Computed values

MnCu4Ni3O8 (space group R-3m) by PBE+U → formation energy per atom -1.06 eV per atom
Ga5InP6 (space group P3m1) by PET-OMat-S (machine-learned potential) → formation energy per atom -0.37 eV per atom
Sr2HfZrO6 (space group P4/mmm) by TPSS (remark: doubtful: it includes the strain energy of another functional's geometry) → formation energy per atom -3.38 eV per atom
CuZnFeF6 (space group P4_2nm) by PBE+U → formation energy per atom -2.33 eV per atom
SnPbGe2 (space group R3m) by PW91 (remark: doubtful: it includes the strain energy of another functional's geometry) → formation energy per atom 0.16 eV per atom
ScAl7N8 (space group Cm) by GGA-PBEsol → formation energy per atom -1.52 eV per atom
W2Ag (space group P-3m1) by MACE-MPA-0 (machine-learned potential) → formation energy per atom 0.55 eV per atom
Pb5C4Ge (space group R3m) by DFT-LDA → formation energy per atom 1.28 eV per atom
HfGeO4 (hafnium germanate) (space group P2_12_12) by MACE-MPA-0+D3(BJ) (machine-learned potential) → formation energy per atom -2.75 eV per atom
RuCoNi2Ge4 (space group Pm) by MACE-MPA-0 (machine-learned potential) → formation energy per atom -0.27 eV per atom
FeCo7 (space group Cmm2) by GGA-PBE → formation energy per atom 0.01 eV per atom
In6AlSb7 (space group R3) by GGA-PBE → formation energy per atom -0.13 eV per atom